CrNiRhPt in Pmmm was studied in DFT-r2SCAN, where its modulus of elasticity in shear equals 116 GPa, its Young's modulus equals 295 GPa, its Poisson's ratio (μ) equals 0.27, its density equals 12.8 g/cm^3, its bulk modulus of elasticity equals 212 GPa and its universal elastic anisotropy index equals 0.38.

Within DFT-r2SCAN, Al3O2Sc9 in P-3m1 is found to have a modulus of elasticity in shear of 57.9 GPa, a Young's modulus of 143 GPa, a Poisson's ratio (μ) of 0.24, a density of 3.36 g/cm^3, a bulk modulus of elasticity of 91.4 GPa and a universal elastic anisotropy index of 0.41.

Within DFT-r2SCAN, La2PtRh in Amm2 is found to have a modulus of elasticity in shear of 21.6 GPa, a Young's modulus of 59.7 GPa, a Poisson's ratio (μ) of 0.38, a density of 9.79 g/cm^3, a bulk modulus of elasticity of 85.2 GPa and a universal elastic anisotropy index of 1.2.

Within DFT-r2SCAN, AuHo in Cmcm is found to have a modulus of elasticity in shear of 17.4 GPa, a Young's modulus of 49.1 GPa, a Poisson's ratio (μ) of 0.41, a density of 13 g/cm^3, a bulk modulus of elasticity of 93.1 GPa and a universal elastic anisotropy index of 19.

Within r²SCAN+rVV10, tantalum dioxide chloride (TaO2Cl) in Cmcm is found to have a modulus of elasticity in shear of 43.1 GPa, a Young's modulus of 107 GPa, a Poisson's ratio (μ) of 0.24, a density of 6.54 g/cm^3, a bulk modulus of elasticity of 35.4 GPa and a universal elastic anisotropy index of 9.2.

Within DFT-r2SCAN, CaLaY in P4/nmm is found to have a modulus of elasticity in shear of 15.6 GPa, a Young's modulus of 38.7 GPa, a Poisson's ratio (μ) of 0.24, a density of 3.87 g/cm^3, a bulk modulus of elasticity of 24.8 GPa and a universal elastic anisotropy index of 1.1.

Within DFT-r2SCAN, C4Mg3O12Sr in R32 is found to have a modulus of elasticity in shear of 42.6 GPa, a Young's modulus of 113 GPa, a Poisson's ratio (μ) of 0.32, a density of 3.18 g/cm^3, a bulk modulus of elasticity of 99.2 GPa and a universal elastic anisotropy index of 1.5.

Within DFT-r2SCAN, CsCl-type ErZn is found to have a modulus of elasticity in shear of 39.4 GPa, a Young's modulus of 99.6 GPa, a Poisson's ratio (μ) of 0.27, a density of 8.94 g/cm^3, a bulk modulus of elasticity of 70.6 GPa and a universal elastic anisotropy index of 0.71.

BaGaGeNSr in P21/m was studied in r²SCAN+rVV10, where its modulus of elasticity in shear equals 31.6 GPa, its Young's modulus equals 78.0 GPa, its Poisson's ratio (μ) equals 0.24, its density equals 5.12 g/cm^3, its bulk modulus of elasticity equals 48.3 GPa and its universal elastic anisotropy index equals 0.35.

Cu2Ge3Y2 in Cmcm was studied in DFT-r2SCAN, where its modulus of elasticity in shear equals 67.9 GPa, its Young's modulus equals 167 GPa, its Poisson's ratio (μ) equals 0.23, its density equals 6.83 g/cm^3, its bulk modulus of elasticity equals 102 GPa and its universal elastic anisotropy index equals 0.12.

Within DFT-r2SCAN, SrNi6P2 in Cmmm is found to have a modulus of elasticity in shear of 33.0 GPa, a Young's modulus of 89.1 GPa, a Poisson's ratio (μ) of 0.35, a density of 6.59 g/cm^3, a bulk modulus of elasticity of 92.2 GPa and a universal elastic anisotropy index of 11.

Within DFT-r2SCAN, B6GaO18ScSr6 in R-3 is found to have a modulus of elasticity in shear of 52.5 GPa, a Young's modulus of 134 GPa, a Poisson's ratio (μ) of 0.27, a density of 4.33 g/cm^3, a bulk modulus of elasticity of 95.4 GPa and a universal elastic anisotropy index of 0.36.